Calculated properties

compound, symmetry, case, functional, remark, result
otherwise H-covered Si(001)-2×1 with rebonded SB steps, -, "reaction SiH3CH3(g) → SiH3* + CH3* (dissociative adsorption) at the two atoms of the upper terrace's last dimer (bare Si and bare Si), 4.73 nm² cell", r2SCAN+rVV10, a bare dimer is flat rather than buckled in some state, length of the new Si-Si bond in the product 2.34 Å; length of the new C-Si bond in the product 1.89 Å
near-interface H_i at the GaN(0001)/HfO2 interface, -, "N-face (000-1) GaN/HfO2 interface 2, 0.1 Å on the GaN side, bonded to 1 N in charge state +1, to 3 Hf in charge state -1", HISS, "one site in one model; includes a wider rearrangement of the stack; the H stays a proton, with its electrons on the stack's own atoms; not converged with the cell's size; the same calculation in HSE06 missed its lab check", effective correlation energy U (charge 0) -3.19 eV
"amorphous Si2N2O terminated with 1.7 NH2, 3.4 OH and 3.4 NH per nm²", -, "surface N atom (bonded to 2 H and 2 Si; donating an H bond to N, donating an H bond to O, donating an H bond to S; 2.1 Å below the adsorbate-free surface's top heavy atom) beside reacted MeSO3H (split into CH3O3S (with no bond to the surface) and H (on N)), surface coverage 0.85 nm⁻²", r2SCAN on r2SCAN+rVV10 geometries, "one small patch, and a learned potential made the glass; the surface is metastable, as it has a lower form; other products may be lower", "Bader charge of N (ground state) -1.88 e; Bader charge of N (with the core hole, counting its charge) -1.60 e"
gas-phase protonolysis TS for SiF3OH + H2O → SiF2(OH)2 + HF, -, S = 0 pathway, ωB97X-D3(BJ), -, magnitude of the imaginary frequency 708 cm-1; total Hirshfeld charge on the first reactant's atoms -0.21 e
surface-bound atomic oxygen on ruthenium (10-10), -, "4.3 O/nm² adlayer (3 per cell), weakest-bound atom in its most stable position, in the presence of the other adatoms", rev-vdW-DF2, -, "largest displacement of a host atom (in the cell, from all its O atoms together) 0.14 Å; strain energy of the host lattice (in the cell, from all its O atoms together) 0.27 eV"
trigonal ditungsten carbide, P-31m, "vacancy-mediated In diffusion, substituting for W, as a complex with a vacant W site", RPBE on r2SCAN geometries, not checked against measurements; activation energies built on it missed their lab check, migration barrier (within the (001) plane) 3.60 eV; upper bound on the migration barrier (in all three dimensions) 3.87 eV; top of the highest hop in which the guest moves (above the lowest guest-vacancy pair) 3.60 eV
an O vacancy with added N near the interface of SiO2 on Si0.75Ge0.25(001) strained to Si, -, 0.3 Å into the Si0.75Ge0.25 from interface 1, TASK, one site in one model; one charge is only metastable; the same calculation in HSE06 missed its lab check, transition level above valence band of Si0.75Ge0.25 (0/-1) -0.26 eV
α-quartz SiO2(10-10) with 7.6 vicinal silanols per nm², -, "band of the O-H stretch of hydrogen-bonded OH bonded to Hf and Si (the higher in wavenumber of 2 such; one mode per cell) at the reacting site after the step O-H* + HfCl4 → O-HfCl3* + HCl, 1.3 nm² cell", GGA-PBEsol, the product may have lower forms, mean length of the stretching bonds 0.993 Å
silicon adatom on gold (111), -, -, GGA-PBEsol, the same calculation in r2SCAN+rVV10 missed its lab check on barriers, hopping diffusion barrier in the easiest direction 0.193 eV; barrier for exchange with a surface atom 0.401 eV
Zr(NMe2)4 adsorbed on bare Cu2O(111), -, "coverage 0.81 per nm², intact", ωB97M-V//r2SCAN+rVV10, not checked against measurements, adsorption energy (negative if bound) -4.38 eV
I41/amd TiO2 (anatase) as a freestanding (101) slab 4 cation layers thick, -, "each face: 1 O sites substituted by 2 Cl per site, 2×1 cell, 39 Å²", r2SCAN+rVV10, not checked against measurements; the k-mesh can miss a band edge, ionisation energy (mean of both faces) 8.46 eV; electron affinity (mean of both faces) 5.97 eV; calculated band gap (counting any surface states) 2.48 eV
gas-phase reaction Y(OMe)3 → Y(OMe)2 + OMe, -, -, a collision-limit estimate on PBE0-D3(BJ), not checked against measurements, log10 of an upper bound on the high-pressure rate constant in s⁻¹ (200 °C) -29.6; log10 of an upper bound on the high-pressure rate constant in s⁻¹ (300 °C) -21.2; log10 of an upper bound on the high-pressure rate constant in s⁻¹ (400 °C) -15.3
P6_3mc AlN with a substitutional Sn_Al concentration of 6.7×10²⁰ cm⁻³ (1.39% of Al sites), -, "periodically repeated neutral dopants, lattice constants fixed at the undoped r2SCAN values, no SOC", TASK on r2SCAN geometries, not checked against measurements, calculated mean energy of the majority-spin Sn s level in the gap (above the valence band edge) 3.99 eV; calculated bottom of the majority-spin Sn s level in the gap (above the valence band edge) 3.93 eV; calculated top of the majority-spin Sn s level in the gap (above the valence band edge) 4.02 eV; filling of the majority-spin Sn s level in the gap 100 %; share on Sn of the majority-spin Sn s level in the gap 31 %
the reaction Al(CH3)3* + MoF5* → Al(CH3)3F* + MoF4* on Mo(110), -, -, harmonic transition-state theory on optB88-vdW//rev-vdW-DF2, "the same calculation in rev-vdW-DF2 missed its lab check on barriers; only an estimate, as no saddle converged; further bonds break past the saddle", "log10 of the forward rate constant in s⁻¹ (200 °C, per site at unit coverages) 6.4; log10 of the forward rate constant in s⁻¹ (300 °C, per site at unit coverages) 7.8; log10 of the forward rate constant in s⁻¹ (400 °C, per site at unit coverages) 8.7; log10 of the backward rate constant in s⁻¹ (300 °C, per site at unit coverages) 2.7"
a regular Hf-O bond near the interface of HfO2 on Ge(001), -, "1.8 Å into the amorphous HfO2 from interface 1, the upper (001) face of Ge against HfO2, total charge 0, reaction: among the atoms of Hf-O + HF, a step that breaks O-Hf, O-Hf, O-Hf, O-Hf, Hf-O and O-H and forms O-Hf and O-H", RPBE, one path at one site in one model; a more direct path may be much lower; not checked against measurements, forward barrier 1.85 eV; reverse barrier 2.23 eV
the aqueous cleavage of the Sn-O bond of Sn(OH)3-OSn(OH)3 (a cluster model of SnO2) by HF2⁻ with NH4⁺, -, "3 further explicit waters, etchant at 1 mol/L, its parts already together, a path on which the metal first binds the new group", r2SCAN-D4/SMD//B3LYP-D4, "this method missed its lab check; the metal has fewer neighbors than in many solids, so may react far more easily than its film; the metal may hold too few waters; ωB97M-V's barriers on metals are below measured ones; forms with a further bridge, which can be much lower, were left out", "log10 of the Eyring rate per bond in s⁻¹ (25 °C, 1 mol/L of preassociated etchant) 3.4"
cubic rhodium, Fm-3m, "Ar randomly substituted for Rh, concentration of 2.9 per 100 host sites", GGA-PBEsol, -, density 12.3 g/cm³; volume change from the perfect crystal with as many sites (uncertain by 0.5 points or more) 1.4 %
NaTaO3 (perovskite), -, "film orientation (110), biaxial strain -2%, space group Pnma (No. 62)", GGA-PBEsol, not checked against measurements, "lowest zone-center optical phonon (20-atom cell, no LO-TO splitting) 53 cm-1; highest zone-center optical phonon (20-atom cell, no LO-TO splitting) 949 cm-1"
orthorhombic titanium disilicide, Cmcm, "vacancy-mediated Ni diffusion, on the Si site, paired with a V_Si, axes a < c < b", PBEsol on r2SCAN geometries, not checked against measurements; activation energies built on it missed their lab check, migration barrier (within the (010) plane) 1.36 eV; upper bound on the migration barrier (in all three dimensions) 2.41 eV; top of the highest hop in which the guest moves (above the lowest guest-vacancy pair) 1.36 eV
gaseous Ga(OEt)3, -, name: triethoxogallium, binary-encounter-Bethe (BEB) theory on G0W0 levels//ωB97X-D3(BJ), not checked against measurements, total electron-impact ionization cross section at 100 eV 25.3 Å²; total electron-impact ionization cross section at 200 eV 20.8 Å²; total electron-impact ionization cross section at 500 eV 12.7 Å²; total electron-impact ionization cross section at 1000 eV 7.89 Å²
amorphous In-Ga-Zn oxide (In:Ga:Zn = 1:2:1), -, nearest metal to an H on metal at an O vacancy holding one H (charge +1), HSE06 on r2SCAN geometries, such values missed their lab check; a learned potential made the glass; some sites include a lasting rearrangement of the glass, size of the quadrupole coupling C_Q of ⁷¹Ga (highest of 18 sites where that is Ga) 33.5 MHz; scatter (1σ) of the size of the quadrupole coupling C_Q of ⁷¹Ga (over 18 sites where that is Ga) 8.5 MHz; size of the quadrupole coupling C_Q of ⁷¹Ga (mean over the 15 sites where it's bonded to 3 O and 1 H) 22.0 MHz; size of the quadrupole coupling C_Q of ⁷¹Ga (mean over the 3 sites where it's bonded to 4 O and 1 H) 18.9 MHz
the reaction HCOOH* → COOH* + H* on Ir(211) precovered with 1.8 CH2CHCH2 per nm², -, 1.09 nm² cell, rev-vdW-DF2, -, C-H distance in the transition state (breaking bond) 1.20 Å; magnitude of the transition state's imaginary frequency (rigid slab) 243 cm-1; net Bader charge on the adsorbate in the transition state -0.35 e; zero-point correction to the forward barrier -0.06 eV
OH-terminated bixbyite Y2O3(111) with a bridging OH density of 3.1 nm⁻², -, "surface Y atom (bonded to 5 O, and to O of the adsorbate; 1.2 Å below the adsorbate-free surface's top heavy atom) beside the adsorbed product of the step OH* + CF3COOH → O2CCF3* + H2O, surface coverage 0.52 nm⁻²", r2SCAN ΔSCF on r2SCAN+rVV10 geometries, "its lab check passed, but had no case like this; its calibration, in a metal, may not carry over; the product may have lower forms; less sure for a transition metal in a compound", "core-level Y 3d5/2 binding energy (from the vacuum level of the adsorbate-free surface, calibrated to one measured line) 160.58 eV"
cubic indium phosphide, F-43m, "Ar_i defect, most stable configuration on the diffusion path", GGA-PBEsol, a rival form or path lies close; the same calculation in r2SCAN missed its lab check, isotropic principal value of the elastic dipole (positive if it expands the crystal) (charge 0) 10.2 eV